Calculated properties

At the DFT (r2SCAN) level, W2Si3O12 (Pbcn) shows a magnetic moment per atom of 0.00 μ_B/atom.
At the PBE0 level, Ca2SiO3(CN2) (P-62m) shows a magnetic moment per atom of 0.00 μ_B/atom.
At the r2SCAN+rVV10 level, Rb3LiF4 (R-3c) shows a magnetic moment per atom of 0.00 μ_B/atom.
At the rev-vdW-DF2 level, HgCl2 (Cmce) shows a magnetic moment per atom of 0.00 μ_B/atom.
According to hybrid DFT (HSE06), KBaPbTaO6 (F-43m) has a magnetic moment per atom of 0.00 μ_B/atom.
According to r2SCAN+U, FeTi2NbO8 (iron titanium niobium oxide) (C2/m) has a magnetic moment per atom of 0.00 μ_B/atom.
At the r2SCAN+rVV10 level, Li2CaSe2 (lithium calcium selenide) (P-3m1) shows a magnetic moment per atom of 0.00 μ_B/atom.
According to DFT (r2SCAN), Na5Te (sodium telluride) (Pmmn) has a magnetic moment per atom of 0.00 μ_B/atom.